First-principles data

| Formula | Symmetry | measured | Method | Result |
|---|---|---|---|---|
| Ba2AgP | R-3m | - | r2SCAN+rVV10 shifted to the HSE06 gap | refractive index at 589 nm (across c) 4.07; refractive index at 589 nm (along c) 4.31 |
| Bi3WO7 | C2 | - | r2SCAN+U shifted to the HSE06 gap | refractive index at 589 nm (perpendicular to the bc plane) 2.77; refractive index at 589 nm (along b) 2.81; refractive index at 589 nm (along c) 3.45 |
| LaPO4 | Cmcm | LaPO4 (monazite, P21/c): refractive index 1.84 (at 589 nm, greatest principal value), refractive index 1.787 (at 589 nm, middle principal value) | r2SCAN shifted to the HSE06 gap | refractive index at 589 nm (along a) 1.68; refractive index at 589 nm (along b) 1.74; refractive index at 589 nm (along c) 1.69 |
| Li4(OH)3Br | P2_1/m | - | r2SCAN shifted to the HSE06 gap | refractive index at 589 nm (along b) 1.54; refractive index at 589 nm (nearly perpendicular to the bc plane) 1.54; refractive index at 589 nm (at 10° from c) 1.55 |
| Ra2HoCu2CoO7 | Pmmm | - | r2SCAN+U shifted to the HSE06 gap | refractive index at 589 nm (along a) 3.07; refractive index at 589 nm (along b) 3.41; refractive index at 589 nm (along c) 2.48 |
| Ba2SrPuO6 | P2_1/c | - | r2SCAN shifted to the HSE06 gap | refractive index at 589 nm (nearly perpendicular to the bc plane) 2.01; refractive index at 589 nm (along b) 2.04; refractive index at 589 nm (at 8° from c) 2.04 |
| CsSrMnBr5 | C2/c | - | r2SCAN+U+rVV10 shifted to the HSE06 gap | refractive index at 589 nm (at 11° from a) 1.71; refractive index at 589 nm (along b) 1.73; refractive index at 589 nm (at 12° from c) 1.73 |
| GaTa2V2Se8 | Imm2 | - | r2SCAN shifted to the HSE06 gap | refractive index at 589 nm (along a) 3.78; refractive index at 589 nm (along b) 3.13; refractive index at 589 nm (along c) 3.33 |